Calculated properties

We ran DFT-LDA on Se substituting for N (next to 3 Be and 1 P) in Be2PN3 [Cmc21] (1 in 18) (remark: doubtful) and found that its total spin magnetic moment of the cell is 0.479 μ_B and its largest local spin magnetic moment μ$_{spin}$ is 0.097 μ_B.
When Nb substituting for Sb (site 2 of 4) in Sb8Te3 [R-3m] (4.17% Nb) is calculated with r²SCAN+D3(BJ), the a-axis length is 4.314 Å, the unit-cell parameter c is 62.66 Å, the avg. dopant–NN distance (3 neighbors) is 2.872 Å and the change in average atomic volume is -2.715 %.
When O substituting for N (next to 6 Ta) in Ta2Nb2CN3 [P-3m1] (16.7% O) is calculated with DFT (PBEsol), the electronic DOS in a window of about ±0.4 eV centered on the Fermi energy is 0.387 states/eV per atom.
When a neutral C vacancy (V$_{C}$) (site 3 of 3) in Nb$_2$Ti$_3$C$_5$ [R-3m] (40-atom cell) is calculated with BEEF-vdW, the electronic DOS in a window of about ±0.4 eV centered on the Fermi energy is 0.312 states/eV per atom.
We ran DFT-LDA on a neutral Ti vacancy (V$_{Ti}$) in Ti$_4$As$_3$ [I-43d] (28-atom cell) and found that its electronic DOS in a window of about ±0.4 eV centered on the Fermi energy is 0.781 states/eV per atom.
We ran r²SCAN+D3(BJ) on a (10-10) slab of InBiO$_2$ [P6$_3$/mmc] (5.8 Å film) (remark: doubtful) and found that its E$_{vac}$ − E$_F$ is 3.82 eV.
When a neutral Mg-on-Zn antisite defect (Mg$_{Zn}$) (site 2 of 7) in MgZn$_7$S$_7$Te [P1] (32-atom cell, from the pure elements) is calculated with r2SCAN meta-GGA, the formation energy E$_f$ is -1.18 eV.
When YScAg$_4$ [P4/mmm] is calculated with optB86b-vdW (remark: doubtful: it includes the strain energy of another functional's geometry), the ΔE$_f$ is -0.33 eV per atom.